Simulation summary

m-hafnium(IV) oxide, Ba-Li pair (Ba_{Hf}–Li_{i}), charge 0, spin 1/2, about C1 symmetry, nucleus: Hf with 7 O at 1.96 to 2.30 Å, 2.3 Å from the atom with the most spin / r2SCAN on HSE06 geometries (remark: this charge is never the stable one) / net unpaired spin inside the atomic Voronoi polyhedron: -0.011 electrons